r²SCAN gives hexagonal Li2O2 [P63/mmc] a thermal expansion at 300 K (a) of 28.0 ppm/K, a thermal expansion at 300 K (b) of 28.0 ppm/K and a thermal expansion at 300 K (c) of 23.0 ppm/K.
PBEsol on HSE06 bands with spin–orbit coupling gives holes in wurtzite GaN [P63mc] a drift mobility at 300 K of 61 cm²/(V s), a weighted mobility at 300 K of 180 cm²/(V s), a diffusion coefficient at 300 K of 1.6 cm²/s, a momentum relaxation time at 300 K of 53 fs, an acoustic branches share of resistance to nearest 5 percent of 40 and a conductivity mass at 300 K of 1.5 m_e.